Relaxed structures from a DFT study of Co substituting for Ru at the Σ9 (221)[1-10] symmetric tilt grain boundary in CsCl-type RuAl

They can include metastable forms and reference structures, such as a clean host or a free molecule. Learned potentials proposed many of the starting structures, and made any amorphous part.

A periodic cell (Al72CoRu71, net moment 0.6 μB), relaxed in r2SCAN with the first 21 atoms held:
144
Lattice="6.328 6.328 0 -6.328 6.328 0 0 0 24.4298" pbc="T T T"
Al 0 2.816 0
Ru -2.109 4.213 0
Ru 2.109 4.213 0
Al -4.219 5.723 0
Al 0 5.723 0
Al 4.219 5.723 0
Al -2.109 9.144 0
Al 2.109 9.144 0
Ru 0 10.541 0
Ru -4.219 7.875 1.265
Ru 0 7.875 1.265
Ru 4.219 7.875 1.265
Al -2.109 6.27 1.67
Al 2.109 6.27 1.67
Al 0 12.598 1.67
Al -2.109 6.27 22.76
Al 2.109 6.27 22.76
Al 0 12.598 22.76
Ru -4.219 7.875 23.165
Ru 0 7.875 23.165
Ru 4.219 7.875 23.165
Ru -4.219 4.905 2.19
Ru 0.001 4.905 2.189
Ru 4.22 4.905 2.19
Al -2.108 3.622 2.653
Al 2.111 3.622 2.653
Al 0.002 9.949 2.656
Ru 0.002 2.117 2.94
Ru -2.107 8.444 2.941
Ru 2.111 8.444 2.941
Al -4.218 7.009 3.684
Al 0.001 7.009 3.686
Al 4.22 7.009 3.684
Ru -2.109 5.635 4.166
Ru 2.109 5.635 4.166
Ru 0 11.962 4.168
Al 0 4.192 4.649
Al -2.108 10.517 4.651
Al 2.109 10.517 4.651
Ru -2.109 2.815 5.094
Ru 2.11 2.815 5.093
Ru 0 9.141 5.098
Al 0 1.441 5.558
Al -2.109 7.771 5.559
Al 2.11 7.771 5.559
Ru -4.218 6.323 6.11
Ru 0.001 6.325 6.117
Ru 4.219 6.322 6.11
Al -2.11 4.874 6.665
Al 2.112 4.874 6.665
Al 0.001 11.204 6.67
Ru 0.001 3.501 7.127
Ru -2.104 9.831 7.133
Ru 2.106 9.83 7.133
Al -2.113 2.128 7.569
Al 2.115 2.128 7.569
Al 0 8.459 7.589
Ru 0 0.687 8.058
Ru -2.09 7.011 8.065
Ru 2.091 7.011 8.064
Al -4.218 5.643 8.534
Al 0 5.632 8.541
Al 4.218 5.643 8.534
Ru -2.118 4.207 9.283
Ru 2.117 4.206 9.283
Ru -0.001 10.508 9.301
Al 0 2.705 9.568
Al -2.077 9.01 9.566
Al 2.076 9.01 9.566
Co 0 7.716 9.983
Ru -4.207 7.751 10.021
Ru 4.207 7.751 10.021
Al 0.001 0.058 10.544
Al -2.094 6.387 10.54
Al 2.095 6.387 10.541
Ru -4.216 4.77 10.943
Ru 0.002 4.801 10.949
Ru 4.221 4.77 10.943
Al 0 6.975 12.15
Ru 0 2.118 12.205
Al -2.108 3.511 12.229
Al 2.108 3.512 12.228
Al -4.215 6.936 12.203
Al 4.214 6.936 12.203
Ru -2.088 8.452 12.181
Ru 2.087 8.452 12.18
Al 0 9.89 12.377
Ru -4.196 4.8 13.474
Ru 0 4.809 13.47
Ru 4.196 4.8 13.474
Al 0 0.063 13.88
Al -2.099 6.403 13.87
Al 2.099 6.403 13.87
Ru -4.213 7.767 14.388
Ru 0 7.761 14.368
Ru 4.213 7.767 14.388
Al 0 2.722 14.85
Al -2.099 9.051 14.857
Al 2.098 9.052 14.857
Ru -2.107 4.224 15.147
Ru 2.107 4.224 15.147
Ru 0 10.559 15.171
Al -4.22 5.661 15.892
Al 0 5.66 15.889
Al 4.219 5.661 15.892
Ru 0 0.71 16.369
Ru -2.108 7.033 16.368
Ru 2.108 7.034 16.368
Al 0 8.475 16.842
Al -2.111 2.148 16.851
Al 2.11 2.148 16.851
Ru 0 3.524 17.3
Ru -2.11 9.851 17.301
Ru 2.109 9.851 17.301
Al -2.11 4.893 17.763
Al 2.109 4.893 17.763
Al 0 11.224 17.767
Ru -4.218 6.339 18.318
Ru 0 6.339 18.316
Ru 4.218 6.339 18.318
Al 0 1.455 18.87
Al -2.11 7.783 18.869
Al 2.109 7.783 18.869
Ru -2.108 2.825 19.333
Ru 2.109 2.825 19.333
Ru 0 9.152 19.33
Al 0 4.201 19.779
Al -2.109 10.527 19.78
Al 2.109 10.527 19.78
Ru -2.11 5.643 20.262
Ru 2.109 5.643 20.262
Ru -0.001 11.971 20.263
Al -4.219 7.017 20.745
Al 0 7.018 20.744
Al 4.218 7.017 20.745
Ru 0 2.12 21.489
Ru -2.109 8.448 21.488
Ru 2.109 8.448 21.488
Al -2.11 3.625 21.775
Al 2.109 3.624 21.775
Al 0 9.952 21.774
Ru -4.219 4.908 22.239
Ru 0 4.909 22.238
Ru 4.218 4.909 22.239

A periodic cell (Al72CoRu71, net moment 1.3 μB), relaxed in r2SCAN with the first 21 atoms held:
144
Lattice="6.328 6.328 0 -6.328 6.328 0 0 0 24.4298" pbc="T T T"
Al 0 2.816 0
Ru -2.109 4.213 0
Ru 2.109 4.213 0
Al -4.219 5.723 0
Al 0 5.723 0
Al 4.219 5.723 0
Al -2.109 9.144 0
Al 2.109 9.144 0
Ru 0 10.541 0
Ru -4.219 7.875 1.265
Ru 0 7.875 1.265
Ru 4.219 7.875 1.265
Al -2.109 6.27 1.67
Al 2.109 6.27 1.67
Al 0 12.598 1.67
Al -2.109 6.27 22.76
Al 2.109 6.27 22.76
Al 0 12.598 22.76
Ru -4.219 7.875 23.165
Ru 0 7.875 23.165
Ru 4.219 7.875 23.165
Ru -4.218 4.908 2.191
Ru 0.001 4.908 2.19
Ru 4.219 4.908 2.19
Al -2.107 3.623 2.653
Al 2.111 3.623 2.655
Al 0 9.951 2.653
Ru 0.004 2.118 2.943
Ru -2.11 8.446 2.943
Ru 2.111 8.448 2.942
Al -4.218 7.013 3.691
Al 0 7.015 3.683
Al 4.22 7.015 3.683
Ru -2.109 5.64 4.167
Ru 2.109 5.64 4.166
Ru 0 11.968 4.167
Al 0.001 4.196 4.648
Al -2.11 10.524 4.648
Al 2.109 10.526 4.65
Ru -2.108 2.822 5.095
Ru 2.109 2.822 5.098
Ru -0.002 9.149 5.095
Al 0.001 1.449 5.563
Al -2.11 7.777 5.563
Al 2.109 7.778 5.557
Ru -4.218 6.33 6.125
Ru 0 6.333 6.109
Ru 4.218 6.333 6.109
Al -2.111 4.888 6.665
Al 2.11 4.892 6.668
Al 0.002 11.216 6.664
Ru 0 3.518 7.127
Ru -2.109 9.846 7.127
Ru 2.11 9.841 7.128
Al -2.106 2.136 7.573
Al 2.109 2.143 7.577
Al -0.003 8.464 7.572
Ru 0.009 0.694 8.062
Ru -2.119 7.022 8.062
Ru 2.109 7.035 8.06
Al -0.002 5.655 8.537
Al 4.219 5.655 8.536
Al -4.219 5.622 8.578
Ru -2.126 4.218 9.275
Ru 2.108 4.218 9.279
Ru 0.014 10.546 9.271
Al -0.006 2.713 9.57
Al -2.105 9.041 9.57
Al 2.108 9.081 9.581
Ru -4.219 7.743 10.034
Ru 0.01 7.766 10.033
Ru 4.208 7.765 10.033
Al -0.009 0.05 10.545
Al -2.099 6.379 10.545
Al 2.109 6.398 10.544
Co -4.214 4.784 10.96
Ru 0.013 4.791 10.953
Ru 4.21 4.791 10.952
Al -2.112 3.539 12.11
Al 0.005 9.868 12.1
Ru -0.001 2.112 12.213
Al 2.11 3.503 12.234
Al -4.219 6.905 12.205
Al -0.001 6.943 12.218
Al 4.219 6.942 12.217
Ru -2.108 8.441 12.213
Ru 2.109 8.469 12.199
Ru -4.218 4.771 13.433
Ru -0.005 4.784 13.478
Ru 4.225 4.783 13.478
Al 0.006 0.052 13.873
Al -2.114 6.38 13.873
Al 2.11 6.397 13.875
Ru -4.218 7.752 14.389
Ru 0 7.754 14.407
Ru 4.22 7.754 14.405
Al 0.006 2.704 14.862
Al -2.114 9.032 14.862
Al 2.11 9.042 14.863
Ru -2.103 4.207 15.148
Ru 2.11 4.22 15.145
Ru -0.005 10.535 15.147
Al -4.218 5.631 15.865
Al 0.001 5.648 15.893
Al 4.219 5.648 15.893
Ru 0.005 0.687 16.372
Ru -2.113 7.015 16.372
Ru 2.11 7.022 16.374
Al 2.11 2.138 16.848
Al -2.107 2.135 16.86
Al -0.002 8.463 16.86
Ru 0.001 3.511 17.301
Ru -2.111 9.839 17.301
Ru 2.109 9.839 17.303
Al -2.109 4.879 17.763
Al 2.109 4.881 17.765
Al 0 11.207 17.763
Ru -4.218 6.327 18.306
Ru 0 6.327 18.32
Ru 4.219 6.327 18.32
Al 0 1.446 18.871
Al -2.109 7.774 18.871
Al 2.11 7.774 18.873
Ru -2.109 2.817 19.335
Ru 2.11 2.815 19.331
Ru 0.001 9.145 19.335
Al 0.001 4.191 19.782
Al -2.11 10.518 19.782
Al 2.109 10.523 19.781
Ru -2.109 5.636 20.262
Ru 2.109 5.636 20.263
Ru -0.001 11.964 20.262
Al -4.219 7.01 20.741
Al 0 7.012 20.747
Al 4.218 7.012 20.747
Ru 0 2.116 21.488
Ru -2.11 8.444 21.488
Ru 2.109 8.445 21.489
Al -2.109 3.622 21.776
Al 2.109 3.621 21.774
Al 0 9.95 21.776
Ru -4.219 4.907 22.239
Ru 0 4.905 22.24
Ru 4.218 4.905 22.24

A periodic cell (Al72CoRu71, net moment 2.1 μB), relaxed in r2SCAN with the first 21 atoms held:
144
Lattice="6.328 6.328 0 -6.328 6.328 0 0 0 24.4298" pbc="T T T"
Al 0 2.816 0
Ru -2.109 4.213 0
Ru 2.109 4.213 0
Al -4.219 5.723 0
Al 0 5.723 0
Al 4.219 5.723 0
Al -2.109 9.144 0
Al 2.109 9.144 0
Ru 0 10.541 0
Ru -4.219 7.875 1.265
Ru 0 7.875 1.265
Ru 4.219 7.875 1.265
Al -2.109 6.27 1.67
Al 2.109 6.27 1.67
Al 0 12.598 1.67
Al -2.109 6.27 22.76
Al 2.109 6.27 22.76
Al 0 12.598 22.76
Ru -4.219 7.875 23.165
Ru 0 7.875 23.165
Ru 4.219 7.875 23.165
Ru -4.216 4.907 2.189
Ru 0.001 4.908 2.189
Ru 4.217 4.907 2.189
Al 0.002 9.952 2.646
Al -2.106 3.623 2.656
Al 2.109 3.623 2.656
Ru 0.002 2.12 2.947
Ru -2.109 8.45 2.941
Ru 2.113 8.45 2.942
Al -4.214 7.018 3.687
Al 0.001 7.014 3.678
Al 4.215 7.018 3.687
Ru 0 11.978 4.136
Ru -2.107 5.641 4.164
Ru 2.108 5.641 4.164
Al 0 4.183 4.646
Al -2.107 10.532 4.653
Al 2.107 10.532 4.653
Ru -2.117 2.825 5.1
Ru 2.117 2.825 5.1
Ru 0 9.148 5.084
Al 0 1.446 5.57
Al -2.106 7.78 5.564
Al 2.107 7.78 5.564
Ru -4.215 6.337 6.111
Ru 0 6.315 6.097
Ru 4.216 6.338 6.111
Al 0 11.245 6.562
Al -2.111 4.893 6.663
Al 2.112 4.893 6.663
Ru 0.001 3.513 7.129
Ru -2.078 9.861 7.156
Ru 2.079 9.861 7.157
Al 0 8.426 7.534
Al -2.106 2.137 7.579
Al 2.107 2.136 7.579
Ru 0 0.64 8.075
Ru -2.097 7.044 8.059
Ru 2.098 7.044 8.059
Al -4.156 5.669 8.542
Al 0 5.686 8.548
Al 4.156 5.668 8.542
Ru -2.1 4.222 9.24
Ru 2.1 4.222 9.242
Co 0.001 10.514 9.171
Al -0.001 2.713 9.56
Al -2.187 9.023 9.589
Al 2.187 9.023 9.59
Ru -4.243 7.733 10.042
Ru 4.244 7.733 10.042
Ru -0.001 7.885 10.037
Al -2.126 6.365 10.542
Al 2.126 6.366 10.541
Al 0.001 0.042 10.559
Ru -4.375 4.749 10.933
Ru 4.379 4.748 10.931
Ru 0.003 4.798 10.947
Al -2.136 3.522 12
Al 2.137 3.522 12.01
Ru -0.001 2.144 12.225
Al -4.229 6.914 12.223
Al -0.001 6.926 12.195
Al 4.228 6.913 12.223
Ru -2.119 8.424 12.222
Ru 2.118 8.424 12.222
Al 0 9.801 12.457
Ru -4.185 4.776 13.486
Ru -0.002 4.759 13.486
Ru 4.186 4.776 13.485
Al 0 0.039 13.895
Al -2.101 6.383 13.883
Al 2.1 6.382 13.882
Ru -4.217 7.736 14.413
Ru 0 7.739 14.396
Ru 4.217 7.736 14.413
Al 0 2.682 14.874
Al -2.1 9.029 14.866
Al 2.1 9.029 14.866
Ru -2.101 4.197 15.139
Ru 2.101 4.197 15.139
Ru 0.001 10.543 15.187
Al -4.218 5.637 15.898
Al 0 5.635 15.896
Al 4.219 5.637 15.897
Ru 0 0.682 16.393
Ru -2.107 7.012 16.379
Ru 2.108 7.011 16.379
Al -2.11 2.128 16.864
Al 2.11 2.129 16.863
Al 0 8.458 16.857
Ru -0.001 3.506 17.309
Ru -2.11 9.831 17.306
Ru 2.11 9.832 17.307
Al -2.11 4.873 17.766
Al 2.11 4.873 17.766
Al 0 11.201 17.781
Ru -4.217 6.323 18.324
Ru 0 6.322 18.322
Ru 4.217 6.322 18.324
Al 0 1.444 18.883
Al -2.109 7.771 18.877
Al 2.11 7.771 18.876
Ru -2.109 2.813 19.339
Ru 2.109 2.813 19.339
Ru 0 9.138 19.338
Al 0 4.189 19.787
Al -2.109 10.515 19.786
Al 2.109 10.515 19.786
Ru -2.11 5.633 20.265
Ru 2.109 5.633 20.265
Ru 0 11.961 20.268
Al -4.219 7.008 20.75
Al 0 7.007 20.749
Al 4.218 7.008 20.749
Ru 0 2.116 21.494
Ru -2.109 8.443 21.491
Ru 2.109 8.443 21.491
Al -2.11 3.622 21.779
Al 2.109 3.622 21.779
Al 0 9.949 21.778
Ru -4.219 4.904 22.242
Ru 0 4.904 22.242
Ru 4.219 4.904 22.242

A periodic cell (Al72CoRu71, net moment 0.2 μB), relaxed in r2SCAN with the first 21 atoms held:
144
Lattice="6.328 6.328 0 -6.328 6.328 0 0 0 24.4298" pbc="T T T"
Al 0 2.816 0
Ru -2.109 4.213 0
Ru 2.109 4.213 0
Al -4.219 5.723 0
Al 0 5.723 0
Al 4.219 5.723 0
Al -2.109 9.144 0
Al 2.109 9.144 0
Ru 0 10.541 0
Ru -4.219 7.875 1.265
Ru 0 7.875 1.265
Ru 4.219 7.875 1.265
Al -2.109 6.27 1.67
Al 2.109 6.27 1.67
Al 0 12.598 1.67
Al -2.109 6.27 22.76
Al 2.109 6.27 22.76
Al 0 12.598 22.76
Ru -4.219 7.875 23.165
Ru 0 7.875 23.165
Ru 4.219 7.875 23.165
Ru -4.218 4.907 2.19
Ru 0 4.907 2.19
Ru 4.219 4.907 2.19
Al -2.108 3.623 2.653
Al 2.111 3.623 2.653
Al 0.001 9.951 2.653
Ru 0.002 2.118 2.941
Ru -2.108 8.446 2.941
Ru 2.111 8.446 2.941
Al -4.217 7.012 3.685
Al 0.001 7.013 3.683
Al 4.22 7.013 3.683
Ru -2.108 5.638 4.166
Ru 2.11 5.638 4.165
Ru 0 11.966 4.166
Al 0 4.194 4.648
Al -2.109 10.522 4.648
Al 2.11 10.524 4.648
Ru -2.109 2.819 5.094
Ru 2.109 2.82 5.094
Ru 0 9.147 5.094
Al 0.001 1.448 5.559
Al -2.109 7.776 5.559
Al 2.109 7.775 5.557
Ru -4.218 6.329 6.114
Ru 0 6.33 6.11
Ru 4.219 6.33 6.11
Al -2.108 4.883 6.665
Al 2.11 4.885 6.664
Al 0 11.211 6.664
Ru 0.001 3.513 7.127
Ru -2.108 9.841 7.127
Ru 2.11 9.839 7.127
Al -2.108 2.137 7.573
Al 2.11 2.136 7.573
Al 0 8.465 7.573
Ru -0.001 0.691 8.058
Ru -2.107 7.019 8.058
Ru 2.11 7.026 8.059
Al -4.219 5.64 8.54
Al 0.002 5.65 8.538
Al 4.216 5.65 8.538
Ru -2.106 4.208 9.284
Ru 2.109 4.213 9.274
Ru -0.005 10.537 9.283
Al 0.005 2.706 9.566
Al -2.115 9.033 9.566
Al 2.108 9.043 9.571
Ru -4.219 7.743 10.028
Ru 0.01 7.765 10.043
Ru 4.208 7.765 10.043
Al 2.109 6.389 10.544
Al -0.004 0.058 10.55
Al -2.105 6.386 10.551
Ru -4.216 4.774 10.968
Ru 0.003 4.782 10.952
Ru 4.22 4.782 10.951
Ru -0.01 2.121 12.215
Al -2.153 3.476 12.219
Al 2.109 3.513 12.212
Al -4.219 6.945 12.215
Al 0.005 6.929 12.215
Al 4.212 6.929 12.215
Ru -2.101 8.449 12.216
Co 2.109 8.406 12.215
Al 0.043 9.803 12.212
Ru -4.22 4.774 13.462
Ru 0.002 4.783 13.48
Ru 4.217 4.783 13.479
Al -0.005 0.06 13.88
Al -2.105 6.387 13.881
Al 2.109 6.391 13.886
Ru -4.219 7.744 14.403
Ru 0.011 7.767 14.387
Ru 4.208 7.766 14.387
Al 0.005 2.706 14.865
Al -2.115 9.034 14.865
Al 2.11 9.044 14.86
Ru -2.105 4.21 15.146
Ru -0.005 10.538 15.145
Ru 2.109 4.214 15.155
Al -4.219 5.641 15.891
Al 0.002 5.651 15.893
Al 4.216 5.651 15.893
Ru -0.002 0.693 16.373
Ru -2.107 7.021 16.373
Ru 2.109 7.028 16.371
Al -2.109 2.139 16.857
Al 2.109 2.138 16.857
Al -0.001 8.467 16.857
Ru -0.001 3.515 17.304
Ru -2.11 9.842 17.304
Ru 2.109 9.841 17.304
Al -2.109 4.884 17.765
Al 2.109 4.886 17.766
Al -0.001 11.211 17.765
Ru -4.219 6.33 18.317
Ru 0 6.331 18.32
Ru 4.218 6.331 18.32
Al 0 1.449 18.872
Al -2.11 7.777 18.872
Al 2.109 7.776 18.873
Ru -2.11 2.819 19.335
Ru 2.109 2.819 19.336
Ru 0 9.147 19.336
Al 0 4.194 19.782
Al -2.11 10.522 19.782
Al 2.109 10.523 19.782
Ru -2.11 5.638 20.264
Ru 2.109 5.638 20.264
Ru -0.001 11.966 20.264
Al -4.219 7.013 20.745
Al -0.001 7.013 20.747
Al 4.218 7.013 20.747
Ru 0 2.118 21.49
Ru -2.109 8.446 21.49
Ru 2.109 8.446 21.49
Al -2.109 3.623 21.776
Al 2.109 3.623 21.777
Al 0 9.951 21.777
Ru -4.219 4.907 22.24
Ru 0 4.906 22.24
Ru 4.218 4.906 22.24

A slab (Al72CoRu71, net moment 7.9 μB), relaxed in r2SCAN with the first 21 atoms held:
144
Lattice="6.328 6.328 0 -6.328 6.328 0 0 0 36.23" pbc="T T F"
Al -2.109 6.254 15.664
Al 2.109 6.254 15.664
Al 0 12.582 15.664
Ru -4.219 7.867 16.067
Ru 0 7.867 16.067
Ru 4.219 7.867 16.067
Ru -2.109 4.2 17.331
Ru 2.109 4.2 17.331
Al -4.219 5.71 17.33
Al 0 5.71 17.33
Al 4.219 5.71 17.33
Ru 0 10.528 17.331
Al 0 2.807 17.37
Al -2.109 9.135 17.37
Al 2.109 9.135 17.37
Ru -4.219 7.859 18.601
Ru 0 7.859 18.601
Ru 4.219 7.859 18.601
Al -2.109 6.256 18.995
Al 2.109 6.256 18.995
Al 0 12.584 18.995
Ru -0.007 4.971 6.492
Ru 4.224 4.969 6.492
Co -4.219 5.006 6.571
Al 0.011 0.094 6.803
Al -2.123 6.423 6.803
Al 2.109 6.435 6.802
Ru -4.22 7.691 7.261
Ru -0.004 7.687 7.253
Ru 4.222 7.687 7.253
Al 2.108 9.069 7.741
Al -0.008 2.717 7.775
Al -2.103 9.044 7.775
Ru -2.099 4.204 8.036
Ru 2.108 4.202 8.019
Ru -0.012 10.531 8.036
Al -0.001 5.649 8.843
Al 4.218 5.649 8.842
Al -4.22 5.647 8.865
Ru 0.002 0.681 9.278
Ru -2.113 7.008 9.278
Ru 2.109 7.018 9.267
Al -2.108 2.11 9.732
Al -4.219 8.433 9.739
Al -0.003 8.437 9.732
Ru 0.003 3.495 10.207
Ru -2.114 9.823 10.206
Ru 2.108 9.819 10.189
Al -2.111 4.871 10.667
Al 2.109 4.88 10.667
Al 0.001 11.199 10.667
Ru -4.219 6.321 11.242
Ru 0.002 6.319 11.231
Ru 4.217 6.319 11.231
Al 0 1.435 11.771
Al -2.11 7.762 11.771
Al 2.109 7.765 11.768
Ru -2.107 2.811 12.231
Ru 2.109 2.813 12.229
Ru -0.003 9.138 12.231
Al 0.001 4.181 12.685
Al -2.111 10.509 12.685
Al 2.109 10.503 12.679
Ru -2.111 5.63 13.165
Ru 2.108 5.633 13.167
Ru 0 11.958 13.165
Al 4.219 7.009 13.65
Al -4.219 7.012 13.654
Al -0.001 7.009 13.65
Ru 0.001 2.11 14.398
Ru -2.109 8.438 14.398
Ru 2.11 8.437 14.399
Al -2.108 3.612 14.673
Al 2.11 3.613 14.672
Al 0 9.94 14.672
Ru -4.218 4.896 15.139
Ru 0 4.896 15.141
Ru 4.219 4.896 15.141
Ru -4.219 4.89 19.518
Ru 0 4.89 19.518
Ru 4.218 4.89 19.518
Al -2.109 3.607 19.982
Al 2.109 3.607 19.982
Al 0 9.935 19.982
Ru 0 2.097 20.278
Ru -2.11 8.425 20.278
Ru 2.109 8.425 20.278
Al -4.219 6.988 21.029
Al -0.001 6.988 21.029
Al 4.218 6.988 21.029
Ru -2.11 5.623 21.489
Ru 2.109 5.623 21.489
Ru -0.001 11.951 21.489
Al -0.001 4.188 21.975
Al -2.11 10.516 21.975
Al 2.109 10.516 21.975
Ru -2.11 2.797 22.42
Ru 2.109 2.797 22.42
Ru 0 9.125 22.42
Al 0 1.427 22.899
Al -2.11 7.755 22.899
Al 2.109 7.755 22.899
Ru -4.219 6.321 23.477
Ru -0.001 6.321 23.477
Ru 4.218 6.321 23.477
Al -2.11 4.882 23.955
Al 2.109 4.881 23.954
Al 0 11.209 23.955
Ru 0 3.506 24.443
Ru -2.109 9.834 24.443
Ru 2.109 9.834 24.443
Al -2.109 2.122 24.914
Al 2.109 2.122 24.914
Al 0 8.45 24.914
Ru 0 0.68 25.411
Ru -2.109 7.008 25.411
Ru 2.11 7.008 25.411
Al -4.219 5.585 25.973
Al 0 5.585 25.973
Al 4.219 5.585 25.973
Ru -2.11 4.216 26.448
Ru 2.109 4.216 26.447
Ru 0 10.544 26.448
Al 0 2.787 26.903
Al -2.11 9.115 26.903
Al 2.109 9.115 26.903
Ru -4.219 7.711 27.359
Ru 0 7.711 27.359
Ru 4.218 7.711 27.359
Al -0.001 0 27.902
Al -2.11 6.328 27.901
Al 2.109 6.328 27.901
Ru -4.219 4.894 28.494
Ru -0.001 4.894 28.494
Ru 4.218 4.894 28.494
Al -2.11 3.473 28.87
Al 2.109 3.473 28.87
Al 0 9.801 28.87
Ru 0 2.109 29.372
Ru -2.109 8.437 29.372
Ru 2.109 8.436 29.372
Al -4.219 7.09 29.735
Al -0.001 7.09 29.735
Al 4.218 7.09 29.735

A slab (Al72CoRu71, net moment 8.9 μB), relaxed in r2SCAN with the first 21 atoms held:
144
Lattice="6.328 6.328 0 -6.328 6.328 0 0 0 36.23" pbc="T T F"
Al -2.109 6.254 15.664
Al 2.109 6.254 15.664
Al 0 12.582 15.664
Ru -4.219 7.867 16.067
Ru 0 7.867 16.067
Ru 4.219 7.867 16.067
Ru -2.109 4.2 17.331
Ru 2.109 4.2 17.331
Al -4.219 5.71 17.33
Al 0 5.71 17.33
Al 4.219 5.71 17.33
Ru 0 10.528 17.331
Al 0 2.807 17.37
Al -2.109 9.135 17.37
Al 2.109 9.135 17.37
Ru -4.219 7.859 18.601
Ru 0 7.859 18.601
Ru 4.219 7.859 18.601
Al -2.109 6.256 18.995
Al 2.109 6.256 18.995
Al 0 12.584 18.995
Ru -4.22 4.967 6.488
Ru -0.001 4.967 6.488
Ru 4.218 4.967 6.488
Al -0.001 0.103 6.808
Al -2.11 6.431 6.807
Al 2.109 6.43 6.808
Ru -4.22 7.699 7.257
Ru -0.001 7.699 7.257
Ru 4.218 7.699 7.257
Al -0.001 2.72 7.772
Al -2.111 9.048 7.772
Al 2.108 9.048 7.772
Ru -2.111 4.199 8.023
Ru 2.108 4.198 8.024
Ru -0.002 10.526 8.023
Al -4.22 5.65 8.837
Al -0.001 5.65 8.837
Al 4.218 5.65 8.837
Ru -0.001 0.684 9.278
Ru -2.11 7.012 9.278
Ru 2.109 7.012 9.278
Al -2.11 2.109 9.738
Al 2.109 2.109 9.738
Al -0.001 8.437 9.738
Ru -0.001 3.494 10.2
Ru -2.11 9.822 10.2
Ru 2.109 9.822 10.2
Al -2.11 4.874 10.669
Al 2.109 4.874 10.669
Al 0 11.202 10.669
Ru -4.218 6.319 11.228
Ru 0 6.319 11.228
Ru 4.219 6.319 11.228
Al 0 1.436 11.774
Al -2.109 7.764 11.774
Al 2.109 7.763 11.774
Ru -2.11 2.812 12.232
Ru 2.109 2.812 12.232
Ru 0 9.14 12.232
Al -0.001 4.181 12.684
Al -2.11 10.508 12.684
Al 2.109 10.508 12.684
Ru -2.11 5.631 13.167
Ru 2.108 5.631 13.167
Ru -0.001 11.959 13.167
Al -4.219 7.009 13.649
Al 0 7.009 13.649
Al 4.218 7.009 13.649
Ru 0.001 2.11 14.4
Ru -2.109 8.438 14.4
Ru 2.11 8.438 14.4
Al -2.109 3.612 14.673
Al 2.11 3.612 14.673
Al 0.001 9.941 14.673
Ru -4.218 4.896 15.14
Ru 0 4.896 15.14
Ru 4.219 4.896 15.14
Ru -4.219 4.89 19.518
Ru 0 4.89 19.518
Ru 4.219 4.89 19.518
Al -2.109 3.608 19.981
Al 2.109 3.608 19.981
Al 0 9.936 19.982
Ru 0 2.098 20.277
Ru -2.109 8.426 20.278
Ru 2.109 8.426 20.278
Al -4.219 6.988 21.031
Al 0 6.988 21.029
Al 4.219 6.988 21.031
Ru -2.11 5.624 21.488
Ru 2.109 5.624 21.488
Ru -0.001 11.952 21.49
Al 0 4.189 21.975
Al -2.109 10.518 21.978
Al 2.108 10.517 21.978
Ru -2.109 2.8 22.418
Ru 2.109 2.8 22.418
Ru 0 9.125 22.42
Al 0 1.427 22.899
Al -2.11 7.754 22.898
Al 2.11 7.754 22.898
Ru -4.22 6.323 23.477
Ru 0 6.322 23.476
Ru 4.219 6.323 23.477
Al -2.112 4.884 23.954
Al 2.111 4.884 23.954
Al 0 11.21 23.955
Ru 0 3.511 24.443
Ru -2.106 9.83 24.444
Ru 2.106 9.83 24.444
Al -2.11 2.125 24.911
Al 2.11 2.125 24.911
Al 0 8.443 24.923
Ru 0.001 0.681 25.409
Ru -2.097 7.013 25.415
Ru 2.098 7.012 25.415
Al -4.22 5.583 25.969
Al 0 5.61 25.971
Al 4.221 5.583 25.969
Ru -2.106 4.223 26.446
Ru 2.105 4.223 26.446
Ru 0 10.519 26.45
Al 0 2.785 26.901
Al -2.098 9.108 26.895
Al 2.098 9.108 26.895
Co 0 7.719 27.344
Ru -4.209 7.711 27.352
Ru 4.209 7.711 27.352
Al 0 0.004 27.893
Al -2.097 6.339 27.881
Al 2.096 6.339 27.881
Ru -4.22 4.892 28.485
Ru 0 4.93 28.462
Ru 4.218 4.892 28.485
Al 0 9.791 28.847
Al -2.108 3.472 28.862
Al 2.108 3.472 28.862
Ru -2.085 8.423 29.334
Ru 2.085 8.424 29.334
Ru 0 2.115 29.369
Al -4.22 7.091 29.72
Al 0 7.101 29.671
Al 4.219 7.091 29.72
